Computed values

crystal & system & functional & remark & result \\
\hline
Zn replacing Al near the interface of an amorphous Al₂O₃ layer on amorphous In₃GaZn₂O₈ & 0.3 Å deep in the a-In₃GaZn₂O₈ layer measured from interface 1, bonded to 5 O & hybrid DFT (HSE06) & one site in one model; a metastable level; involves a charge at which the stack's own anions bond to each other; not converged with the cell's size; this method missed its lab check & +1/0 trap level above the valence band edge of amorphous In₃GaZn₂O₈ 1.10 eV; (+1/0) charge transition level below the CBM of amorphous In₃GaZn₂O₈ 1.16 eV; +1/0 trap level above the valence band edge of amorphous Al₂O₃ 0.93 eV; (+1/0) charge transition level below the CBM of amorphous Al₂O₃ 4.51 eV \\
Ga replacing Hf near the interface of an amorphous HfO₂ layer on amorphous In₃GaZn₂O₈ & 1.2 Å deep in the a-HfO₂ layer measured from interface 2, bonded to 6 O & hybrid DFT (HSE06) & one site in one model; a metastable level; involves a charge at which the stack's own anions bond to each other; this method missed its lab check & +1/0 trap level above the valence band edge of amorphous In₃GaZn₂O₈ 2.14 eV; (+1/0) charge transition level below the CBM of amorphous In₃GaZn₂O₈ 0.13 eV; +1/0 trap level above the valence band edge of amorphous HfO₂ 2.09 eV; (+1/0) charge transition level below the CBM of amorphous HfO₂ 3.47 eV \\